Formula	Symmetry	Theory	Bulk modulus [GPa]
Mn5B3	I4/mcm	DFT (PBEsol)	284
Co5Al6	Immm	DFT (r2SCAN)	175
cubic Sr₂UMgO₆	Fm3̄m	PET-OMat-S (machine-learned potential)	110
trigonal Mg₃Zn₅S₆Te₂	P3m1	DFT (r2SCAN)	61
tetragonal Ni₆CuAgIn₄	I4/mmm	DFT (PBEsol)	149
Ba2SrHf3O9	P4/mmm	SevenNet-0 (machine-learned potential)	164
cubic TaIrCoZn	F4̄3m	PET-OMat-S (machine-learned potential)	213
Ta3V4	I4/mmm	DFT (r2SCAN)	195